crystal  space group  case  functional  remark  result
ZnBa3O4  #62  -  hybrid DFT (HSE06)  -  theoretical smallest valence-to-conduction band separation at the same k-point 4.35 eV; theoretical SOC-corrected band gap 4.34 eV
Ca2Pt4Zn3  Cmce  (021) surface  DFT (r2SCAN)  -  specific surface energy 1.3 J/m²
Cd3HgSe4  #215  -  hybrid DFT (HSE06)  -  total magnetic moment per atom 0.0 μB per atom
BaY4Si5O17  P21/m  -  DFT (r2SCAN)  -  compression modulus 118 GPa
SnPb4Se5  #166  -  r2SCAN+rVV10  -  mass per unit volume 7.82 g/cm³; energy relative to the most stable decomposition products 10 meV per atom; energy of cohesion 3.56 eV/atom
BiAuNa2  #63  -  hybrid DFT (HSE06)  -  theoretical smallest valence-to-conduction band separation at the same k-point 0.67 eV; theoretical SOC-corrected band gap 0.41 eV
Tm2C2Te  #15  -  DFT (r2SCAN)  4f moments left out  total magnetic moment per atom 0.0 μB per atom
Ni5Fe4  #139  -  DFT (r2SCAN)  -  mass per unit volume 8.60 g/cm³; energy relative to the most stable decomposition products 17 meV per atom; energy of cohesion 4.75 eV/atom; density of states at the Fermi energy 0.61 per eV per atom
T-TaGdO4  -  -  HSE06, on the structure from r2SCAN  -  ion-clamped dielectric constant 4.08
(1 1 0)-oriented Sn16Cd8Be8AsP31 surface  #1  -  DFT (r2SCAN)  -  specific surface energy 0.8 J/m²
(1 0 2)-oriented Sc2Ge surface  #62  -  DFT (r2SCAN)  -  specific surface energy 1.4 J/m²
fergusonite TaYO4  #15  -  DFT (r2SCAN)  -  elongation of the equilibrium morphology 1.16; equilibrium crystal shape (ECS) flatness 1.39; proportion of the equilibrium particle surface occupied by the dominant facet type 32 %; Wulff-averaged surface energy 1.11 J/m²; ΔE_f (5 nm particle) -3.447 eV/atom; Wulff shape sphericity Ψ 0.90